Simulation summary

Co5Mn3Te8 in P-4m2 by r²SCAN => density 5.46 g/cm³, energy above competing phases 95 meV/atom, cohesive energy 3.42 eV/atom